DFT results

Crystal	Symmetry	Case	Method	Surface energy [J/m²]
CaBeO2	P3121	(11-22) slab	r²SCAN	1.46